Computed values

The reaction [C2H5S]* + Hf(NMe2)4 → NMe2* + [C2H5S]Hf(NMe2)3 (Hf(NMe2)4 = tetrakis(dimethylamido)hafnium) at a full inhibitor layer of ethanethiol (bound by EtSH → C2H5S* + ½ H2; 6.3 per nm²) on clean Ru(0001) surface (1.57 nm² periodic slab model) was studied in optB88-vdW//r2SCAN+rVV10 (remark: not checked against measurements; an inhibitor lifts off the surface, over an unknown barrier; from a constrained structure, not a true saddle), where its ETS relative to the separated reactants equals 3.75 eV and its activation barrier relative to the adsorbed state equals 4.53 eV. The reaction Si-H* + MoO2Cl2 → Si-Cl* + MoHO2Cl at a full inhibitor layer of butylphosphonic acid (bound by BuPO3H2 + H* → PC4H10O3* + H2; 5.1 per nm²) on H-terminated Si(100)-(2×1), one H per surface dimer atom (1.18 nm² periodic slab model) was studied in optB88-vdW//r2SCAN+rVV10 (remark: not checked against measurements; a higher saddle may lie on the way; from a constrained structure, not a true saddle; the true top may be higher), where its ETS relative to the separated reactants equals 2.38 eV, its activation barrier relative to the adsorbed state equals 2.83 eV and its TS energy on the inhibited surface relative to that on the uninhibited surface, each at its best site equals 1.92 eV. Within HSE06 hybrid DFT, interstitial C in a stack of monoclinic ZrO2(010) between TiN(001) electrodes with 5.5 more O per nm² (1.3 Å from the electrode's outer plane at interface 1, 9.2×10¹³ per cm²) (remark: one site in one model) is found to have a number of electrons transferred from the defect to the electrode (Bader) of 1.66 and a QTAIM atomic charge of C of 2.03 e. (cyclopentadienyl)trimethoxohafnium adsorbed on a full inhibitor layer of acetic acid (bound by AcOH + NH2* → C2H3O2* + NH3; 4.3 per nm²), less one molecule per cell, on amorphous Si3N4 film surface with NH2 and NH site densities of 4.3 and 4.3 nm⁻², respectively (1.16 nm² supercell, gas pressure 10 Pa) was studied in transition-state theory on HSE06-D3(BJ)//r2SCAN+rVV10 (remark: not checked against measurements; one patch of a glass that a learned potential made; the slab has a lower form; with estimated vibrations), where its base-10 logarithm of the equilibrium fractional coverage of the intact adsorbate at 250 °C, without reactions equals -5.6. the reaction H2* → 2 H* on Rh(111) precovered with 7.9 O per nm² (1.01 nm² cell) was studied in rev-vdW-DF2 (remark: this method missed its lab check on clean surfaces' barriers; the layer rearranges into a higher form than its reference, and a lower one may exist; the search may have missed a lower arrangement of the layer; getting through the layer probably has a higher barrier; it binds differently on the clean surface), where its change in transition-state energy from the clean surface, with both energies relative to the gas equals 0.61 eV. P21/c Hf0.5Zr0.5O2 with 6.25% of the cations replaced by Al, charge-balanced by O vacancies at 1.56% site concentration (+1% biaxial strain relative to the polar phase's (111) plane, lowest-energy orientation for this phase, one Hf15Zr15Al2O63 SQS cell) was studied in DFT (PBEsol) (remark: not checked against measurements; the monoclinic phase is strongly distorted), where its mean optical dielectric constant equals 5.03. Within DD-r2SCAN, Ir_i in 4H-SiC (μ_tot(q = +3) = 0 μB, μ_tot(q = +2) = 1 μB) (remark: one charge is never the lowest (negative U); such values missed their lab check) is found to have an emission linewidth at 0 K for electron capture by the +3 charge state of 0.33 eV and a full width at half maximum of the emission band at 0 K for hole capture at charge +2 of 0.44 eV. Pca2₁ ZrO2 with Ge on 6.25% of cation sites, the dopants filling neighbouring cation planes one after another along b (no external stress, supercell composition Zr30Ge2O64) was studied in DFT (PBEsol) (remark: not checked against measurements), where its B_VRH equals 197 GPa and its Hill shear modulus, GH equals 88 GPa. Within HSE06 hybrid DFT, the (O_N–V_Al) defect complex in wurtzite AlN (minimum-energy configuration at every charge state) (remark: not checked against measurements) is found to have a trap level Et − Ev (1-/2-) of 2.41 eV, a linear pressure coefficient of ε(-1/-2) − E_VBM of 5 meV/GPa and a d(EC − ET)/dp, -1/-2 level of 38 meV/GPa. Within r2SCAN+rVV10//rev-vdW-DF2, CHCCC* → CHC* + C2* on Mo(110) (remark: not checked against measurements) is found to have a surface reaction energy ΔE, each adsorbate in its own cell of -1.02 eV. gaseous GeCl3I (name: trichloroiodogermane) was studied in binary-encounter-Bethe (BEB) theory on Hartree-Fock orbitals with an ωB97M-V threshold (remark: not checked against measurements), where its electron-impact TICS at 100 eV equals 15.6 Å², its electron-impact TICS at 200 eV equals 11.8 Å², its electron-impact TICS at 500 eV equals 6.64 Å² and its electron-impact TICS at 1000 eV equals 3.96 Å². The etch reaction 1/2 Al2O3(s) + 3 HCl(g) + PMe3(g) → AlCl3(PMe3)(g) + 1.5 H2O(g) of bulk solid Al2O3 in R-3c was studied in RPBE//r2SCAN+rVV10 (remark: only r2SCAN+rVV10 has a lab check's verdict), where its overall reaction energy per removed atom equals -0.78 eV.